{"compound": "clean In0.5Ga0.5As(110)", "system": "etch step *GaCl2 + HCl(g) → *GaCl2-Cl + H (on 1 As), where Cl is shared with Ga (HCl splitting its H-Cl bond; once the site has reacted with 2 HCl), supercell cross-section 1.46 nm²", "method": "r²SCAN+rVV10", "remark": "the alloy is an ordered stand-in; the reference surface relaxed to a lower form; the site starts with other ligands than the equation's", "change in outward dipole moment per cell from the initial surface to the adsorbed products [e Å]": -0.02}
{"compound": "otherwise H-covered Si(001)-2×1", "system": "reaction GeCl3* + H* → GeCl2* + HCl(g) (elimination from an adsorbed fragment; the group's Cl leaves with the other site's H) at neighbouring atoms of two dimers in one row (Ge-GeCl3 and Ge-H), 2.36 nm² cell", "method": "r²SCAN+rVV10", "remark": "the path's product lies well above the lowest", "net change over the step in the simulation cell's out-of-plane dipole (positive outwards, initial surface to final surface, any gas-phase product removed) [e Å]": 0.05}